{"compound": "Co", "space_group": "P63/mmc", "system": "cleavage through a sheet of V on Co sites in the (0001) plane, 4.78 V per nm² or 1 per 4 primitive cells of the plane, neutral cell, cut between atomic planes 1.98 Å apart", "method": "RPBE on rescaled PBEsol geometries", "remark": "not checked against measurements", "change in the work of rigid separation from the pure host value, per vanadium atom [eV]": 0.17, "rigid-block cohesive strength estimated at the separation of maximum traction in PBEsol [GPa]": 29.1, "relative shift of the maximum traction from the pure-crystal value, estimated at the opening of maximum traction in PBEsol [%]": 0.5}